Computed values

1. InGa2BP4 (space group P3m1), Pb substituting for In, 1 in 4: PET-OMat-S (machine-learned potential) substitution energy 1.18 eV
2. TaSiC<sub>2</sub> (space group P3m1), arsenic atom occupying a carbon lattice site (next to 1 Si and 3 Ta), 1 in 16: DFT-LDA (remark: doubtful: it includes the strain energy of another functional's geometry) substitution energy 1.73 eV
3. Al<sub>2</sub>BAs<sub>3</sub> (space group P3m1), selenium atom occupying an arsenic lattice site (next to 1 B), 1 in 12: PET-MAD-S 1.6 (machine-learned potential) substitution energy -0.38 eV
4. Mg<sub>5</sub>ZnO<sub>6</sub> (space group C2/m), phosphorus atom occupying an oxygen lattice site (next to 4 Mg and 2 Zn), 1 in 12: r2SCAN meta-GGA substitution energy 8.52 eV